Calculated properties

a shorted capacitor of tetragonal (P4mm) BaTiO3 (001) between Pd(001) electrodes, 16 cation planes thick, ending in TiO2 below and BaO above, fcc Pd strained to fit the film, abrupt single-domain model, polarized toward the top interface, at the interface that the polarization points toward; r2SCAN+rVV10 (remark: not checked against measurements); areal density of contacts from the film's Ba to the electrode's Pd 31.8 per nm²; shortest length of contacts from the film's Ba to the electrode's Pd 2.98 Å; mean length of contacts from the film's Ba to the electrode's Pd 3.79 Å